When amorphous Si68Al26Ca6 oxynitride with 45% N is calculated with r2SCAN+rVV10 (remark: a learned potential made the glass; this method failed its lab check; its conductivities tend to be low), the Allen-Feldman thermal conductivity at 300 K is 1.17 W/(m K) and the thermal diffusivity at 300 K is 0.567 mm²/s.